{"formula": "Ca2Pt3NiSi4", "sg": "P-4m2", "case": "neutral platinum monovacancy (4-fold site), pure-element reservoirs, 30-atom supercell", "xc": "MACE-MPA-0 (machine-learned potential)", "defect formation energy [eV]": 2.4}